[r2SCAN+SOC] V9Mo2 (No. 12), (110)-oriented surface, t_film = 11.9 Å: density of states within about 0.2 eV of the Fermi level = 1.281 states/eV per atom
[r2SCAN+SOC] WRu2Si (No. 123), (110)-oriented surface, t_film = 8.1 Å: density of states within about 0.2 eV of the Fermi level = 0.689 states/eV per atom
[LDA] Pd2Si (P4/nmm), (100) surface, 5.6 Å film: density of states within about 0.2 eV of the Fermi level = 0.448 states/eV per atom
[HISS+SOC] ScRuSi (P-62m), (10-10) surface, 11.9 Å film: density of states within about 0.2 eV of the Fermi level = 0.243 states/eV per atom
[TASK] TiPdCuIn (F-43m), (110) surface, 11.1 Å film: density of states within about 0.2 eV of the Fermi level = 0.620 states/eV per atom
[r²SCAN] ScPtIn2 (I4/mmm), (100) surface, 9.0 Å film (remark: doubtful): density of states within about 0.2 eV of the Fermi level = 0.492 states/eV per atom
[r²SCAN] IrPt4Ni5 (No. 123), (110)-oriented surface, t_film = 7.6 Å: density of states within about 0.2 eV of the Fermi level = 1.005 states/eV per atom, spin polarisation near the Fermi level = -41.63 %, largest spin moment on one atom = 1.137 μB
[PBEsol] IrAl6Si2 (No. 189), (10-10)-oriented surface, t_film = 17.3 Å: density of states within about 0.2 eV of the Fermi level = 0.248 states/eV per atom
[TASK] CoTe (No. 129), two-dimensional (2D) nanosheet, number of layers: 2: density of states within about 0.2 eV of the Fermi level = 0.960 states/eV per atom
[HSE06] Ta5Mo4 (No. 139), (100)-oriented surface, t_film = 14.5 Å: density of states within about 0.2 eV of the Fermi level = 0.574 states/eV per atom
[r²SCAN] SrCa3Cu4 (No. 156), (11-20)-oriented surface, t_film = 6.2 Å (remark: doubtful): density of states within about 0.2 eV of the Fermi level = 0.636 states/eV per atom
[r²SCAN] TaMo2CN2 (P-6m2), (11-20) surface, 8.7 Å film: density of states within about 0.2 eV of the Fermi level = 0.396 states/eV per atom
[LDA] VRh3 (P63/mmc), (0001) surface, 12.8 Å film: density of states within about 0.2 eV of the Fermi level = 1.058 states/eV per atom
[r²SCAN] LaScPt2Zn (No. 119): density of states within about 0.2 eV of the Fermi level = 0.674 states/eV per atom
[HSE06] CoPd4Ni3 (No. 156): density of states within about 0.2 eV of the Fermi level = 0.525 states/eV per atom, spin polarisation near the Fermi level = -58.75 %, largest spin moment on one atom = 2.157 μB
[rev-vdW-DF2] NbMoS4 (No. 8): density of states within about 0.2 eV of the Fermi level = 0.552 states/eV per atom
[HSE06] CsCl-type BeCu, (110)-oriented surface, t_film = 3.8 Å (remark: doubtful): density of states within about 0.2 eV of the Fermi level = 0.426 states/eV per atom
[HSE06] Rh8Sn (No. 139), (001)-oriented surface, t_film = 7.7 Å (remark: doubtful: the k-mesh, or the interpolation on it, may be too coarse): density of states within about 0.2 eV of the Fermi level = 0.874 states/eV per atom
[HSE06] Nb4VGe3 (No. 140), (101)-oriented surface, t_film = 11.2 Å: density of states within about 0.2 eV of the Fermi level = 0.396 states/eV per atom
[PBEsol] NiTa2Se6 (No. 12), two-dimensional (2D) nanosheet, number of layers: 2: density of states within about 0.2 eV of the Fermi level = 0.217 states/eV per atom
[PBEsol] Ru2CuAl3, (010) film, about 12 Å thick ({110} on the underlying cubic axes), with Ir for the outermost Ru: density of states within about 0.2 eV of the Fermi level = 0.359 states/eV per atom
[HSE06] Zr4Sb2AsP (No. 164), (11-20)-oriented surface, t_film = 7.7 Å: density of states within about 0.2 eV of the Fermi level = 0.435 states/eV per atom
[r²SCAN] Mn3N (No. 187), (11-20)-oriented surface, t_film = 5.1 Å (remark: doubtful): density of states within about 0.2 eV of the Fermi level = 0.391 states/eV per atom, spin polarisation near the Fermi level = 41.75 %, largest spin moment on one atom = 4.034 μB
[r2SCAN+D3(BJ)-ATM] La6AlTe2 (No. 189): density of states within about 0.2 eV of the Fermi level = 1.202 states/eV per atom
[optPBE-vdW] B20 NiSi (No. 198), (001)-oriented surface, t_film = 4.5 Å (remark: doubtful): density of states within about 0.2 eV of the Fermi level = 0.492 states/eV per atom
[r²SCAN] ThCd2 (P6/mmm), (11-20) surface, 10.0 Å film (remark: doubtful): density of states within about 0.2 eV of the Fermi level = 0.832 states/eV per atom
[PBEsol] Sc2Ru3In (No. 65), (100)-oriented surface, t_film = 6.6 Å: density of states within about 0.2 eV of the Fermi level = 1.255 states/eV per atom
[PBEsol] Zr3Mn3Ge2Si (No. 189), (10-10)-oriented surface, t_film = 11.3 Å: density of states within about 0.2 eV of the Fermi level = 0.862 states/eV per atom, spin polarisation near the Fermi level = -20.05 %, largest spin moment on one atom = 2.763 μB
[r²SCAN] La2Cu3Al (No. 194), (10-10)-oriented surface, t_film = 9.6 Å: density of states within about 0.2 eV of the Fermi level = 0.636 states/eV per atom
[r2SCAN+rVV10] FeCo4 (No. 87), (101)-oriented surface, t_film = 7.6 Å: density of states within about 0.2 eV of the Fermi level = 0.785 states/eV per atom, spin polarisation near the Fermi level = -70.24 %, largest spin moment on one atom = 3.122 μB
[rVV10] 1T-NbTe2, two-dimensional (2D) nanosheet, number of layers: 4: density of states within about 0.2 eV of the Fermi level = 0.712 states/eV per atom
[r²SCAN] GdRu2B2 (No. 70), (010)-oriented surface, t_film = 8.9 Å: density of states within about 0.2 eV of the Fermi level = 0.515 states/eV per atom, spin polarisation near the Fermi level = 9.45 %, largest spin moment on one atom = 6.826 μB